According to DFT (r2SCAN), zinc-blende ZnS [F-43m] has a highest principal lattice thermal conductivity (LTC) at 300 K from an r2SCAN phonon BTE calculation of 36.18 W/(m·K).

According to DFT (r2SCAN), MgAl2Te4 [I-4] has a highest principal lattice thermal conductivity (LTC) at 300 K from an r2SCAN phonon BTE calculation of 6.53 W/(m·K).

According to DFT (r2SCAN), ordered ZnSn0.5Si0.5As2 [No. 82] has a highest principal lattice thermal conductivity (LTC) at 300 K from an r2SCAN phonon BTE calculation of 15.11 W/(m·K).

According to DFT (r2SCAN), ordered ZnSe0.8S0.2 [No. 160] has a highest principal lattice thermal conductivity (LTC) at 300 K from an r2SCAN phonon BTE calculation of 15.72 W/(m·K).

At the r2SCAN+rVV10 level, MgZn2Te3 [No. 44] shows a highest principal lattice thermal conductivity (LTC) at 300 K from an r2SCAN phonon BTE calculation of 14.48 W/(m·K).

According to DFT (r2SCAN), triclinic CaSi2O5 has a highest principal lattice thermal conductivity (LTC) at 300 K from an r2SCAN phonon BTE calculation of 8.80 W/(m·K).

At the DFT (r2SCAN) level, ZnGeAsP [No. 9] (temperature: 300) shows a highest principal lattice thermal conductivity (LTC) at 300 K from an r2SCAN phonon BTE calculation of 23.88 W/(m·K), an average LTC at 300 K excluding isotope scattering, from r2SCAN Boltzmann transport calculations of 23.40 W/(m·K), a four-phonon scattering rate of heat-carrying phonons normalized to their total rate at 300 K (Boltzmann equation, r2SCAN functional) of 8.0 %, a Λ at κ_cum/κL = 0.5 (r2SCAN phonon BTE, 300 K) of 264.3 nm, a κph,a (300 K, r2SCAN BTE) of 22.60 W/(m·K) and a κL along b at 300 K (r2SCAN, phonon BTE) of 21.13 W/(m·K).

According to DFT (r2SCAN), antifluorite magnesium germanide has a highest principal lattice thermal conductivity (LTC) at 300 K from an r2SCAN phonon BTE calculation of 10.12 W/(m·K).